DFT results

We ran r²SCAN ΔSCF on r²SCAN+rVV10 geometries on a surface Hf atom (bonded to 3 O, 4 F and H; 2.1 Å below the adsorbate-free surface's top heavy atom) beside intact adsorbed SiH2(NHtBu)2 on F-terminated m-HfO2(-111) (18.3 F nm⁻²) (adsorption density 0.76 nm⁻²) (remark: its lab check passed, but had no case like this; the surface is metastable, as it has a lower form; a bond of the surface opens; less sure, as electrons probably drifted into a level that the hole pulls down; less sure for a transition metal in a compound) and found that its Hf 4f7/2 CLS relative to the substrate component is 0.50 eV and its core-hole screening contribution to the Hf 4f7/2 BE shift relative to the substrate signal is -0.08 eV.